DFT results

With r2SCAN shifted to the HSE06 gap, we obtain for AgAlSi2O6 (C2/c) a threshold energy for direct absorption of 1 per micrometer of 4.94 eV, a calculated absorption onset relative to the band gap of 0.76 eV, a threshold energy for direct absorption of 10 per micrometer of 7.38 eV, an α_direct at λ = 589 nm of 0.00 per μm and an ideal solar conversion efficiency of a 0.5 micron thick PV cell without phonon-assisted absorption of 0.0 %.

Calculations on PbGaO4B (Pnma, No. 62) with r2SCAN shifted to the HSE06 gap yield a threshold energy for direct absorption of 1 per micrometer of 4.82 eV, a calculated absorption onset relative to the band gap of 0.46 eV, a threshold energy for direct absorption of 10 per micrometer of 4.95 eV, an α_direct at λ = 589 nm of 0.00 per μm and an ideal solar conversion efficiency of a 0.5 micron thick PV cell without phonon-assisted absorption of 0.0 %.